r2SCAN on HSE06 geometries gives Cl on a lattice site (ClC) in diamond (carbon) (charge +1, spin 1, about C2v symmetry, nucleus: C with 4 C at 1.52 to 1.55 Å, 2.25 Å from the atom with the most spin, mean of 4 alike) a Voronoi spin population of the atom of 0.028 electrons.

ωB97M-V//r2SCAN+rVV10 gives the reaction [C7H17NO2Si]H* + Hf(NMe2)4 → [C7H17NO2Si]Hf(NMe2)3* + HNMe2 (Hf(NMe2)4 = tetrakis(dimethylamido)hafnium) at a full inhibitor layer of (3-aminopropyl)triethoxysilane (bound by APTES + H* → SiC7H18NO2* + C2H6O; 1.4 per nm²), less one molecule per cell, on amorphous SiO2 with 4.1 OH per nm² (1.45 nm² cell) (remark: not checked against measurements; one patch of a glass that a learned potential made; the slab has a lower form) an ETS relative to the separated reactants of -0.33 eV.

a mean-field microkinetic model on r2SCAN+rVV10//rev-vdW-DF2 (worse than guessing on published processes) predicts that Rh thermal ALD process [RhCl(CO)2]2/HCOOH on Rh(211) (doses: 10 Pa for 2 s then 100 Pa for 10 s, with 5 s purges) (remark: this model missed its lab check; every site acts as a step edge in the model; the model has no sink for the precursor's carbon, so any that stays limits growth; the slab's lower magnetic state isn't used; self-limited growth; may be a numerical spike) has a net Rh loading per cycle at T = 100 °C of 7.7 atoms/nm².

ωB97M-V//PBE0-D3(BJ) predicts that the gas-phase reaction V(OiPr)4 + H2O → V(OH)(OiPr)3 + iPrOH (remark: not checked against measurements; the saddle lies below the separated products; the barrier from the reactants' complex may be much higher) has a ΔH‡ (298 K), one step, relative to separated reactants of 15.5 kJ mol⁻¹, a GTS − ΣG(separated reactants) at 298 K and 1 bar, one step of 65 kJ mol⁻¹, a GTS − ΣG(separated reactants) at 500 K and 1 bar, one step of 98 kJ mol⁻¹ and a GTS − ΣG(separated reactants) at 700 K and 1 bar, one step of 130 kJ mol⁻¹.

r2SCAN+rVV10 predicts that the reaction Si-O + H2O → Si-OH + H-O of one molecule with one Si-O bond in amorphous Y2Si2O7 (at one 1.7 Å bond picked for a low product, with the attacked Si bonded to 4 O, and the leaving O to 2 Si and 1 Y at angles of 128° and 139° to the bond, with the molecule beside it, before it reacts) (remark: a learned potential made the glass; other bonds change too) has a Bader atomic charge Q of the attacked silicon centre of 3.23 e, a leaving O Bader charge of -1.65 e, an AIM charge on the oxygen atom from the reactant molecule of -1.35 e and a Bader charge on the transferred H atom of 0.64 e.

rev-vdW-DF2 predicts that the dissociation of adsorbed CH3F into adsorbed CH3 and F on the Al/Ni-terminated NiAl(110) surface (remark: not checked against measurements) has a surface reaction energy ΔE, each adsorbate in its own cell of -1.08 eV.

transition-state theory on optB88-vdW//r2SCAN+rVV10 gives the reaction Si-H* + SiMe3(NMe2) → Si-SiMe3* + HNMe2 (SiMe3(NMe2) = (dimethylamino)trimethylsilane) on silicon (100)-(2×1) surface in which every dimer carries one OH group and one hydrogen atom (OH always on the same side of the row) (in-plane cell area 1.18 nm², pressure of the gas 10 Pa) (remark: r2SCAN+rVV10 missed its lab check on sticking probabilities; with estimated vibrations) a log10 of the forward rate constant from the adsorbed state (s⁻¹) at 250 °C of -4.1.

HSE06 predicts that a Cr-for-Ga substitution (CrGa) in α-gallium sesquioxide (remark: this method missed its lab check) has a max. stable charge state q of 3 e and a q_min (lowest stable charge state) of 0.00 e.

PBEsol gives F at the Ir Σ3 (111)[1-10] symmetric tilt GB (fcc) (1 solute atom per 0.77 nm²) (remark: only its sign in r2SCAN was checked against measurements) a change in Griffith work of interfacial separation per solute atom (Rice-Wang, negative if embrittling), solute at the energetically preferred site on either fracture surface of -4.19 eV.

HSE06 gives a Ga-for-Zr substitution (GaZr) in tetragonal zirconium(IV) oxide (remark: the host's gap may be too narrow; not checked against measurements) a (-1/+1) CTL above the VBM of 1.49 eV, a (-1/+1) CTL below the CBM of 4.25 eV, a (-3/-1) CTL above the VBM of 5.39 eV and a (-3/-1) CTL below the CBM of 0.35 eV.

optB88-vdW//rev-vdW-DF2 gives AlH(CH3)2* → AlH(CH3)* + CH3* on Al/Sc-terminated Al3Sc(111) (remark: the same calculation in rev-vdW-DF2 missed its lab check) a reaction barrier measured from the adsorbed reactant of 0.42 eV and an energy of the activated complex relative to the reactant in the gas phase of -1.17 eV.

LAK on r2SCAN geometries predicts that a Zn atom (bonded to 4 O at 1.89 to 2.03 Å) (the higher in coupling of 2 such) in a-In–Ga–Zn–O with cation ratio In:Ga:Zn = 1:3:6 (pristine, quenched model 3) (remark: such values missed their lab check; a learned potential made the glass) has a ⁶⁷Zn quadrupolar coupling constant C_Q of -19.6 MHz.

rev-vdW-DF2 gives the Si-terminated TaSi2(10-12) surface with one Si atom at 1.9 Å depth replaced by Zn a height of Zn relative to the top atomic plane of the clean surface of -2.00 Å, an off-site relaxation distance of zinc of 0.12 Å, a distance from the zinc atom to its nearest silicon neighbor of 2.53 Å, a distance from the zinc atom to its nearest tantalum neighbor of 2.63 Å, a q_Bader(Zn) of -0.20 e and a Δr_max (host atoms) of 0.10 Å.

ωB97M-V/SMD//B3LYP-D4 with 12 explicit outer waters and a learned potential's vibrations predicts that the aqueous conversion of [TaF2(OH)4]⁻ (octahedral, singlet) to [TaOF2(OH)2(H2O)]⁻ (octahedral, singlet) (water in the balanced reaction taken as liquid) (remark: not checked against measurements; unsure by about 10 kJ/mol) has a ΔG⦵ at 25 °C of 8.0 kJ mol⁻¹.

CCSD(T)//ωB97X-D3(BJ) gives the dissociation of Rh(O)H2 into RhH2 and O in the gas phase (remark: not checked against measurements; some of this molecule's thresholds have a large triples correction) a bond dissociation energy at 0 K of 3.49 eV.

r2SCAN predicts that an O atom (bonded to 4 In; 2.79 Å from the defect) at interstitial H (charge -1; as a hydroxyl; nearest metals In at 2.6 Å, In at 2.7 Å, In at 2.7 Å, In at 2.8 Å and In at 2.9 Å) in a-In–Ga–Zn–O with cation ratio In:Ga:Zn = 10:1:1 (remark: not checked against measurements; a learned potential made the glass; it may ionize in a larger cell; metals trap two of the electrons, and in HSE06 such forms are almost never as stable as charge +1; without the cell's charged background, about 0.2 eV higher per unit of positive charge; with the core hole its sign may differ) has an initial-state O 1s core-level binding energy shift relative to the O average in the defect-free film of -0.15 eV and an initial-state O 1s core-level binding energy shift relative to the same atom in the defect-free structure of -0.10 eV.

rev-vdW-DF2 predicts that AlH_ads on nickel (111) (remark: this method missed its lab check) has a formation energy using bulk aluminum and the gas-phase H2 molecule as references of -1.05 eV.

RPBE predicts that a single Cu adatom on Co(0001) with Ag in a quarter of its top layer (remark: not checked against measurements; the added element's arrangement is assumed) has an Ed (hopping, easiest direction) of 0.394 eV.

r2SCAN-D4//ωB97X-D3(BJ) gives the gas-phase ion-pair formation e⁻ + GeMe3(OSiH3) → GeMe3⁺ + SiH3O⁻ + e⁻ (remark: not checked against measurements) a 0 K thermochemical threshold energy of 7.86 eV.

ωB97X-D3(BJ) predicts that gaseous SiH3(NHMe)⁺ (doublet, cation of: (methylamino)silane) has a largest H–Si–N bond angle of 103 deg.

transition-state theory on optB88-vdW//r2SCAN+rVV10 (no better than guessing on published processes) predicts that the initial uptake of MoCl5 after the inhibitor bis(dimethylamino)dimethylsilane (100 Pa; a full layer wherever it stays) on disordered RuO2 layer on Ru(0001), with 3.8 OH per nm² (a model of ruthenium's native oxide) versus amorphous SiO2 with 4.1 OH per nm² (p_precursor = 10 Pa) (remark: r2SCAN+rVV10 missed its lab check on sticking probabilities; first steps on ideal surfaces, not a film's selectivity; one patch of a glass that a learned potential made; the limits are for a further step that takes 1 s or no time; the slab has a lower form; this approach missed its lab check on selectivity; uptake on oxidised Ru is rough) has a lower limit of log10 of the uptake rate on oxidised Ru over that on SiO2 at 250 °C of 4.2 and a log10 of the oxidized-Ru/SiO2 uptake rate ratio, upper limit, at 250 °C of 6.6.

r2SCAN predicts that a near-interface Si dangling bond with three Si back-bonds at HfO2/Si(001) (0.6 Å into the Si from interface 1, the upper (001) face of Si against HfO2, total charge +1, reaction: among the atoms of Si-H + H on an anion, a step that breaks Si-H and O-H and forms Si-H and O-H) (remark: one path at one site in one model; the end is hardly a minimum; the reactants have a lower arrangement; the end differs between HSE06 and r2SCAN; the same calculation in HSE06 missed its lab check) has a ΔE_rxn of 1.31 eV.

ωB97X-D3(BJ) predicts that the product complex of the gas-phase reaction Hf(CH3)2Cp2 + Si(OH)(OSiH3)3 → Hf(CH3)Cp2(OH) + Si(CH3)(OSiH3)3 (singlet; second reactant: a molecular model of a lone silanol; surface modeled: silica) has a Si–C distance (bond formed in the reaction) of 1.84 Å and a Si-C Mayer bond order (bond formed by the reaction) of 1.21.

ωB97M-V/SMD//B3LYP-D4 gives the TaO(OH)2-NHTaO(OH)2 + HF/H3O⁺ reaction (aq, Ta–N cleavage, cluster model of oxidized Ta nitride surface) (3 more waters included explicitly, 1 mol dm⁻³ etchant with its components already associated, metal first takes up the new ligand) (remark: this method missed its lab check; includes the metal's uptake of water; the metal may hold too few waters; forms with a further bridge, which can be much lower, were left out) a free energy of the pre-reaction complex with respect to the isolated reactants at 25 °C of -122.3 kJ mol⁻¹, a G_rel of the Ta–F bond-forming, H-transfer transition state TS1 (25 °C, zero at separated reactants) of -111.5 kJ mol⁻¹, a ΔG of the intermediate vs. separated reactants (bond intact, new ligand other than H2O on the metal, 25 °C) of -178.7 kJ mol⁻¹, a relative free energy of TS2 at 25 °C (Ta-N cleavage, separated reactants taken as zero) of -124.1 kJ mol⁻¹ and a relative Gibbs energy of the post-reaction complex (25 °C, separated reactants as zero) of -226.4 kJ mol⁻¹.

r2SCAN predicts that interstitial O in a stack of monoclinic HfO2(010) sandwiched between Pt(111) electrodes (separation of 1.9 Å from the electrode's top atomic plane facing interface 1, areal concentration 9.4×10¹³ cm⁻²) (remark: one site in one model) has a change in the electrode's Bader electron count caused by the defect of -0.90, a nearest-neighbor distance of the O atom, to Pt of 2 Å and a qB(O), the net Bader charge of -1.17 e.

r2SCAN+rVV10 predicts that h-BN-like AlN with 16.7% Sc substitution on the cation sublattice, layers constrained to be planar (εxx = εyy = +3% referred to the wurtzite phase's (0001) plane, one SQS realization, Al40Sc8N48) has a cell volume divided by the number of cation sites of 20.02 Å³, a c/a of 1.316 and an average biaxial film stress σf (compressive negative) of -12.0 GPa.

LAK + Boltzmann transport with a constant mean free path predicts that Nb3Ga2 (P4/mbm, #127) (r2SCAN-optimized geometry) (remark: not checked against measurements) has a [ρ(B) − ρ(0)]/ρ(0) (orbital, B ⊥ J, mean of three axes, Bλ = 100 T nm) of 1.5 %, a [ρ(B) − ρ(0)]/ρ(0) (orbital, B ⊥ J, mean of three axes, Bλ = 1000 T nm) of 38 %, an orbital Δρ∥/ρ0 averaged over three axes at Bℓ = 100 T·nm of 0.47 % and an orbital Δρ∥/ρ0 averaged over three axes at Bℓ = 1000 T·nm of 7.2 %.

rev-vdW-DF2 gives the ligand-dissociation step Ru(CH3NC(CH3)NCH2)* ⟶ Ru* + CH3NC(CH3)NCH2* at the Ru(10-11) surface (remark: an earlier saddle may be higher) a breaking Ru-C bond distance at the TS of 2.74 Å, a magnitude of the TS imaginary frequency with the slab atoms held fixed of 110 1/cm, a Bader charge on the adsorbate in the transition state (net) of -0.76 e and a ZPE correction to the forward barrier of -0.04 eV.

r2SCAN gives Pca2₁ Hf0.5Zr0.5O2 with 6.25% Sc on cation sites, compensated by vacancies on 1.56% of O sites ((001) layer under equibiaxial strain of 0%, one Hf15Zr15Sc2O63 special quasi-random cell, domain-wall-free switching through Pbcm with oxygen displaced across the cation layers) (remark: not checked against measurements) a polarization reversal barrier of 162.4 meV per formula unit, a ΔE(reversed − initial), same dopant site occupancy of 2.5 meV per formula unit and a spontaneous polarization Ps (half the switched charge along c) of 67.9 μC cm⁻².

rev-vdW-DF2 predicts that MoH(CO)3* → MoH(CO)2* + CO* on Mo(110) has a breaking Mo-C bond distance at the TS of 2.84 Å, a magnitude of the TS imaginary frequency with the slab atoms held fixed of 49 1/cm, a Bader charge on the adsorbate in the transition state (net) of -2.87 e and a ZPE correction to the forward barrier of -0.01 eV.

r2SCAN predicts that vacancy-mediated Zn diffusion in titanium disilicide (Fddd, #70) (replacing silicon, with a silicon-site vacancy as its partner, axes labelled in order of increasing length a, b, c) has a net Bader charge of the Zn atom in the transition state of -0.33 e, a local magnetic moment on Zn in the transition state of 0.0 Bohr magnetons, a saddle-point relaxation volume of 6.3 Å³, a d_min(Zn-Si) at the TS of 2.53 Å and a d_min(Zn-Ti) at the TS of 2.61 Å.

DD-r2SCAN predicts that the Ti interstitial (Ti_i) in monoclinic hafnium(IV) oxide (P2_1/c, #14) (net spin moment: 0 μB for charge +2, 1 μB for charge +1) (remark: the spin is unsure; a lower electronic state was found; such barriers missed their lab check, and real ones can be far lower) has a Marcus barrier for conduction-band electron capture by the +2 charge state of 0.33 eV.